Computed values

Task: estimate the r2SCAN+rVV10 with HSE06 band edges result for Au(111) (Fm3̄m)/AlInN₂(010) (Pmc2₁) [wurtzite (10-10)], coincidence cell 2 (remark: this method failed a lab check: a barrier's change between two metals on one substrate).
Answer: electron barrier 1.01 eV and hole barrier 1.51 eV

Task: estimate the r2SCAN+rVV10 with HSE06 band edges result for an AuIn₂(111) contact to ML arsenene (remark: this method failed a lab check: a barrier's change between two contacts, against spectra).
Answer: electron barrier 0.689 eV and hole barrier 1.42 eV